Task: estimate the HSE06 on r²SCAN geometries result for an H atom (neighbours Zn at 1.66 Å (which has 4 O), In at 1.93 Å (5 O); nearest O at 2.39 and 2.48 Å) at an O vacancy with one H 3.0 Å away (charge -1; as H on metal; the missing O was bonded to 1 In, 1 Ga and 1 Zn; the metals nearest to the vacant site are Zn at 1.6 Å, In at 2.0 Å, Ga at 2.5 Å, Zn at 3.1 Å and Zn at 3.5 Å) in a-InGaZnO4 model prepared by cooling at 270 K/ps (remark: such values missed their lab check, which had only other elements; a learned potential made the glass; it may ionize in a larger cell; metals trap two of the electrons, and in HSE06 such forms are almost never as stable as charge +1; includes a lasting rearrangement of the glass).
Answer: C_Q(²H) -0.041 MHz and quadrupolar asymmetry 0.62

Task: estimate the LAK on r²SCAN geometries result for an H atom (neighbours In at 1.87 Å (which has 5 O), In at 1.99 Å (4 O); nearest O at 2.43 and 2.67 Å) at an O vacancy with one H 3.7 Å away (charge -1; as H on metal; the missing O was bonded to 3 In; the metals nearest to the vacant site are In at 1.9 Å, In at 2.0 Å, In at 2.4 Å, In at 2.7 Å and Zn at 4.0 Å) in a-InZnO (In:Zn = 5:1) (remark: such values missed their lab check, which had only other elements; a learned potential made the glass; the structure isn't a minimum in HSE06; it may ionize in a larger cell; metals trap two of the electrons, and in HSE06 such forms are almost never as stable as charge +1).
Answer: C_Q(²H) 0.038 MHz and quadrupolar asymmetry 0.89

Task: estimate the DFT-r2SCAN result for an H atom (neighbours Ga at 1.65 Å (which has 4 O), Zn at 1.72 Å (3 O); nearest O at 2.53 and 2.58 Å) at an O vacancy with one H 2.0 Å away (charge -1; as H on metal; the missing O was bonded to 1 In and 2 Ga; the metals nearest to the vacant site are In at 1.5 Å, Ga at 2.0 Å, Ga at 2.6 Å, Zn at 3.3 Å and Ga at 3.4 Å) in In-Ga-Zn oxide (amorphous, 2:3:1 metal atomic ratio) (remark: such values missed their lab check, which had only other elements; a learned potential made the glass; it may ionize in a larger cell; metals trap two of the electrons, and in HSE06 such forms are almost never as stable as charge +1).
Answer: C_Q(²H) 0.084 MHz and quadrupolar asymmetry 0.15

Q: What does HSE06 on r²SCAN geometries give for an H atom (neighbours In at 1.74 Å (which has 4 O); nearest O at 2.60 and 2.67 Å) at an O vacancy with one H 2.1 Å away (charge -1; as H on metal; the missing O was bonded to 2 In and 1 Ga; the metals nearest to the vacant site are Ga at 1.6 Å, In at 2.0 Å, In at 2.2 Å, In at 3.7 Å and Ga at 3.7 Å) in a-InGaO (In:Ga = 1:1) (remark: such values missed their lab check, which had only other elements; a learned potential made the glass; it may ionize in a larger cell; metals trap two of the electrons, and in HSE06 such forms are almost never as stable as charge +1)?
A: The C_Q(²H) is 0.059 MHz and the quadrupolar asymmetry is 0.17.

Q: What does LAK on r²SCAN geometries give for an H atom (neighbours In at 1.85 Å (which has 5 O), In at 1.89 Å (5 O); nearest O at 2.43 and 2.45 Å) at interstitial H (charge -1; as H on metal; nearest metals In at 1.9 Å, In at 1.9 Å, Zn at 2.3 Å, In at 2.7 Å and Ga at 3.3 Å) in In-Ga-Zn oxide (amorphous, 3:2:1 metal atomic ratio) (remark: such values missed their lab check, which had only other elements; a learned potential made the glass; usually not the lowest form at this charge)?
A: The C_Q(²H) is 0.050 MHz and the quadrupolar asymmetry is 0.67.

Task: estimate the DFT-r2SCAN result for an H atom (neighbours Ga at 1.65 Å (which has 5 O), Ga at 1.87 Å (5 O); nearest O at 2.40 and 2.52 Å) at interstitial H (charge -1; as H on metal; nearest metals Ga at 1.7 Å, Ga at 1.9 Å, In at 3.3 Å, Ga at 3.4 Å and Ga at 3.4 Å) in a-InGaO (In:Ga = 1:2) (remark: such values missed their lab check, which had only other elements; a learned potential made the glass; usually not the lowest form at this charge).
Answer: C_Q(²H) 0.060 MHz and quadrupolar asymmetry 0.41

Task: estimate the HSE06 on r²SCAN geometries result for an H atom (neighbours Zn at 1.74 Å (which has 3 O), Zn at 1.75 Å (3 O), Zn at 1.91 Å (3 O); nearest O at 2.73 and 2.82 Å) at an O vacancy holding one H (charge +1; as H on metal; the missing O was bonded to 4 Zn; nearest metals Zn at 1.9 Å, Zn at 1.9 Å, Zn at 1.9 Å, Zn at 2.2 Å and Ga at 3.4 Å) in In-Ga-Zn oxide (amorphous, 5:1:6 metal atomic ratio) (remark: such values missed their lab check, which had only other elements; a learned potential made the glass).
Answer: C_Q(²H) -0.045 MHz and quadrupolar asymmetry 0.54

Q: What does DFT-r2SCAN give for an H atom (neighbours Zn at 1.64 Å (which has 3 O), Zn at 1.75 Å (3 O); nearest O at 2.64 and 2.84 Å) at two interstitial H from a split H2 (charge 0; as one H on metal and a hydroxyl; the metals nearest to either H are Zn at 1.6 Å, Zn at 1.7 Å, In at 2.6 Å, Zn at 2.6 Å and In at 2.6 Å) in a-InZnO (In:Zn = 2:1) (remark: such values missed their lab check, which had only other elements; a learned potential made the glass)?
A: The C_Q(²H) is 0.058 MHz and the quadrupolar asymmetry is 0.40.

Q: What does HSE06 on r²SCAN geometries give for an H atom (neighbours In at 1.89 Å (which has 5 O), In at 2.08 Å (4 O); nearest O at 2.67 and 2.73 Å) at an O vacancy holding one H (charge +1; as H on metal; the missing O was bonded to 3 In; nearest metals In at 2.1 Å, In at 2.2 Å, In at 2.6 Å, Ga at 2.7 Å and Ga at 3.2 Å) in In-Ga-Zn oxide (amorphous, 2:1:3 metal atomic ratio) (remark: such values missed their lab check, which had only other elements; a learned potential made the glass)?
A: The C_Q(²H) is 0.048 MHz and the quadrupolar asymmetry is 0.23.

Task: estimate the LAK on r²SCAN geometries result for an H atom (neighbours Ga at 1.63 Å (which has 4 O), Ga at 2.08 Å (4 O); nearest O at 2.34 and 2.38 Å) at an O vacancy holding one H (charge -1; as H on metal; the missing O was bonded to 2 Ga and 2 Zn; nearest metals Zn at 1.6 Å, Ga at 1.8 Å, Ga at 2.1 Å, Zn at 2.2 Å and Ga at 3.2 Å) in a-GaZnO (Ga:Zn = 5:1) (remark: such values missed their lab check, which had only other elements; a learned potential made the glass; metals trap two of the electrons).
Answer: C_Q(²H) 0.055 MHz and quadrupolar asymmetry 0.39

Task: estimate the HSE06 on r²SCAN geometries result for an H atom (of a hydroxyl; nearest O at 0.980 and 1.89 Å; its O has Ga at 1.92 Å (which has 4 O), Zn at 1.98 Å (4 O)) at interstitial H (charge -1; as a hydroxyl; nearest metals Zn at 2.4 Å, Ga at 2.4 Å, Ga at 2.6 Å, Ga at 2.8 Å and Zn at 3.1 Å) in amorphous In-Ga-Zn oxide (In:Ga:Zn = 1:3:6) (remark: such values missed their lab check, which had only other elements; a learned potential made the glass; metals trap two of the electrons, and in HSE06 such forms are almost never as stable as charge +1).
Answer: C_Q(²H) 0.247 MHz and quadrupolar asymmetry 0.06

Q: What does HSE06 on r²SCAN geometries give for an H atom (of a hydroxyl; nearest O at 0.994 and 1.67 Å; its O has Zn at 1.94 Å (which has 4 O), Zn at 2.01 Å (4 O), Zn at 2.10 Å (4 O)) at interstitial H (charge +1; as a hydroxyl; nearest metals Zn at 2.5 Å, Ga at 2.5 Å, Zn at 2.5 Å, Zn at 2.6 Å and Zn at 2.7 Å) in a-GaZnO (Ga:Zn = 1:5) (remark: such values missed their lab check, which had only other elements; a learned potential made the glass)?
A: The C_Q(²H) is 0.206 MHz and the quadrupolar asymmetry is 0.07.

Q: What does LAK on r²SCAN geometries give for an H atom (neighbours Ga at 1.59 Å (which has 4 O), Zn at 1.93 Å (3 O); nearest O at 2.69 and 2.77 Å) at an O vacancy holding one H (charge -1; as H on metal; the missing O was bonded to 1 In, 1 Ga and 1 Zn; nearest metals In at 1.6 Å, Zn at 1.9 Å, Ga at 2.1 Å, Ga at 3.1 Å and Ga at 3.3 Å) in In-Ga-Zn oxide (amorphous, 1:2:1 metal atomic ratio) (remark: such values missed their lab check, which had only other elements; a learned potential made the glass; it may ionize in a larger cell; metals trap two of the electrons, and in HSE06 such forms are almost never as stable as charge +1; includes a lasting rearrangement of the glass)?
A: The C_Q(²H) is 0.076 MHz and the quadrupolar asymmetry is 0.17.

Q: What does DFT-r2SCAN give for an H atom (of a hydroxyl; nearest O at 1.025 and 1.52 Å; its O has Zn at 1.99 Å (which has 3 O), In at 2.17 Å (6 O), In at 2.30 Å (6 O)) at interstitial H (charge -1; as a hydroxyl; nearest metals Zn at 2.3 Å, Zn at 2.5 Å, In at 2.6 Å, In at 2.6 Å and In at 2.8 Å) in amorphous In-Zn oxide (In:Zn = 1:2) (remark: such values missed their lab check, which had only other elements; a learned potential made the glass; it may ionize in a larger cell; metals trap two of the electrons, and in HSE06 such forms are almost never as stable as charge +1; includes a lasting rearrangement of the glass)?
A: The C_Q(²H) is 0.140 MHz and the quadrupolar asymmetry is 0.02.

Task: estimate the DFT-r2SCAN result for an H atom (of a hydroxyl; nearest O at 0.993 and 1.62 Å; its O has In at 2.23 Å (which has 5 O), In at 2.27 Å (6 O), In at 2.42 Å (6 O)) at interstitial H (charge -1; as a hydroxyl; nearest metals In at 2.6 Å, In at 2.7 Å, In at 2.7 Å, In at 2.8 Å and In at 2.9 Å) in amorphous In2O3 (a-In2O3) (remark: such values missed their lab check, which had only other elements; a learned potential made the glass; it may ionize in a larger cell; metals trap two of the electrons, and in HSE06 such forms are almost never as stable as charge +1; includes a lasting rearrangement of the glass).
Answer: C_Q(²H) 0.208 MHz and quadrupolar asymmetry 0.00

Q: What does HSE06 on r²SCAN geometries give for an H atom (neighbours Ga at 1.57 Å (which has 3 O), Zn at 2.23 Å (2 O); nearest O at 2.60 and 2.63 Å) at an O vacancy holding one H (charge -1; as H on metal; the missing O was bonded to 2 Ga and 1 Zn; nearest metals Zn at 1.6 Å, Ga at 1.7 Å, Ga at 1.9 Å, Ga at 3.2 Å and Ga at 3.2 Å) in In-Ga-Zn oxide (amorphous, 1:4:1 metal atomic ratio) (remark: such values missed their lab check, which had only other elements; a learned potential made the glass; metals trap two of the electrons, and in HSE06 such forms are almost never as stable as charge +1)?
A: The C_Q(²H) is 0.072 MHz and the quadrupolar asymmetry is 0.09.

Task: estimate the HSE06 on r²SCAN geometries result for an H atom (neighbours Zn at 1.69 Å (which has 3 O), Zn at 1.76 Å (3 O); nearest O at 2.71 and 2.80 Å) at an O vacancy holding two H (charge +2; as one H on metal and a hydroxyl; the missing O was bonded to 2 In and 2 Zn; nearest metals Zn at 1.9 Å, Zn at 1.9 Å, In at 2.6 Å, In at 2.9 Å and Zn at 3.3 Å) in amorphous In-Zn oxide (In:Zn = 1:5) (remark: such values missed their lab check, which had only other elements; a learned potential made the glass).
Answer: C_Q(²H) 0.057 MHz and quadrupolar asymmetry 0.22

Task: estimate the HSE06 on r²SCAN geometries result for an H atom (of a hydroxyl; nearest O at 0.971 and 2.57 Å; its O has In at 2.18 Å (which has 6 O), In at 2.20 Å (5 O), In at 2.33 Å (6 O)) at interstitial H (charge +1; as a hydroxyl; nearest metals In at 2.7 Å, In at 2.7 Å, In at 2.8 Å, Ga at 3.1 Å and In at 3.5 Å) in amorphous In-Ga oxide (In:Ga = 3:1) (remark: such values missed their lab check, which had only other elements; a learned potential made the glass).
Answer: C_Q(²H) 0.287 MHz and quadrupolar asymmetry 0.03

Q: What does DFT-r2SCAN give for an H atom (neighbours Ga at 1.79 Å (which has 4 O), In at 1.80 Å (4 O); nearest O at 2.50 and 2.55 Å) at an O vacancy with one H 2.1 Å away (charge -1; as H on metal; the missing O was bonded to 1 In and 3 Zn; the metals nearest to the vacant site are Zn at 1.6 Å, Zn at 1.9 Å, In at 2.0 Å, Zn at 2.7 Å and Zn at 3.3 Å) in In-Ga-Zn oxide (amorphous, 3:1:1 metal atomic ratio) (remark: such values missed their lab check, which had only other elements; a learned potential made the glass; it may ionize in a larger cell; metals trap two of the electrons, and in HSE06 such forms are almost never as stable as charge +1)?
A: The C_Q(²H) is 0.072 MHz and the quadrupolar asymmetry is 0.17.

Task: estimate the DFT-r2SCAN result for an H atom (neighbours Zn at 1.70 Å (which has 4 O), Zn at 1.83 Å (4 O); nearest O at 2.60 and 2.76 Å) at interstitial H (charge -1; as H on metal; nearest metals Zn at 1.7 Å, Zn at 1.8 Å, Zn at 2.8 Å, Zn at 3.1 Å and In at 3.5 Å) in a-InZnO (In:Zn = 1:1) (remark: such values missed their lab check, which had only other elements; a learned potential made the glass; usually not the lowest form at this charge).
Answer: C_Q(²H) 0.034 MHz and quadrupolar asymmetry 0.89

Task: estimate the DFT-r2SCAN result for an H atom (neighbours Zn at 1.56 Å (which has 2 O); nearest O at 2.84 and 3.00 Å) at an O vacancy with one H 2.6 Å away (charge -1; as H on metal; the missing O was bonded to 4 Zn; the metals nearest to the vacant site are Zn at 1.5 Å, Zn at 1.6 Å, Zn at 1.8 Å, Zn at 2.1 Å and Zn at 3.5 Å) in a-GaZnO (Ga:Zn = 1:2) (remark: such values missed their lab check, which had only other elements; a learned potential made the glass; metals trap two of the electrons, and in HSE06 such forms are almost never as stable as charge +1).
Answer: C_Q(²H) 0.067 MHz and quadrupolar asymmetry 0.01

Task: estimate the LAK on r²SCAN geometries result for an H atom (neighbours In at 1.92 Å (which has 5 O), In at 2.12 Å (5 O); nearest O at 2.42 and 2.45 Å) at interstitial H (charge -1; as H on metal; nearest metals In at 1.9 Å, In at 2.1 Å, Ga at 2.3 Å, Ga at 2.6 Å and In at 2.8 Å) in In-Ga-Zn oxide (amorphous, 10:1:1 metal atomic ratio) (remark: such values missed their lab check, which had only other elements; a learned potential made the glass; usually not the lowest form at this charge).
Answer: C_Q(²H) 0.045 MHz and quadrupolar asymmetry 0.23

Task: estimate the HSE06 on r²SCAN geometries result for an H atom (neighbours Ga at 1.59 Å (which has 3 O), Zn at 1.92 Å (3 O); nearest O at 2.46 and 2.69 Å) at an O vacancy holding one H (charge +1; as H on metal; the missing O was bonded to 2 Ga and 1 Zn; nearest metals Ga at 1.9 Å, Zn at 2.0 Å, Ga at 2.5 Å, Ga at 2.5 Å and Zn at 3.5 Å) in a-GaZnO (Ga:Zn = 2:1) (remark: such values missed their lab check, which had only other elements; a learned potential made the glass; includes a lasting rearrangement of the glass).
Answer: C_Q(²H) 0.072 MHz and quadrupolar asymmetry 0.24

Q: What does DFT-r2SCAN give for an H atom (neighbours Zn at 1.67 Å (which has 3 O), In at 2.04 Å (5 O), In at 2.40 Å (5 O); nearest O at 2.69 and 2.75 Å) at an O vacancy holding one H (charge +1; as H on metal; the missing O was bonded to 2 In and 2 Zn; nearest metals Zn at 1.7 Å, In at 2.2 Å, In at 2.5 Å, Zn at 2.7 Å and Ga at 3.2 Å) in In-Ga-Zn oxide (amorphous, 1:1:2 metal atomic ratio) (remark: such values missed their lab check, which had only other elements; a learned potential made the glass)?
A: The C_Q(²H) is 0.043 MHz and the quadrupolar asymmetry is 0.23.